## monoclinic Ta2N3F (C2/m, #12)
r2SCAN meta-GGA results
optical dielectric constant: 6.81
frequency of the lowest Γ-point optical mode: 71 cm^-1
wavenumber of the highest vibrational mode at the Brillouin zone center with TO–LO splitting: 1009 cm^-1

## K7LiSc8Cl16F16 (Fmm2)
r2SCAN meta-GGA results
optical dielectric constant: 2.52
frequency of the lowest Γ-point optical mode: 52 cm^-1
wavenumber of the highest vibrational mode at the Brillouin zone center with TO–LO splitting: 589 cm^-1

## La2GaAlO6 (R-3)
r2SCAN meta-GGA results
optical dielectric constant: 4.48
frequency of the lowest Γ-point optical mode: 41 cm^-1
wavenumber of the highest vibrational mode at the Brillouin zone center with TO–LO splitting: 745 cm^-1

## Hg2PCl2 (C2/m)
r2SCAN meta-GGA results
optical dielectric constant: 6.33

## GaAl2RhO6 (R-3)
r2SCAN meta-GGA results
optical dielectric constant: 4.59
frequency of the lowest Γ-point optical mode: 144 cm^-1
wavenumber of the highest vibrational mode at the Brillouin zone center with TO–LO splitting: 781 cm^-1

## Cs2ZnO2 (Ibam)
r2SCAN meta-GGA results
optical dielectric constant: 3.54
frequency of the lowest Γ-point optical mode: 32 cm^-1
wavenumber of the highest vibrational mode at the Brillouin zone center with TO–LO splitting: 469 cm^-1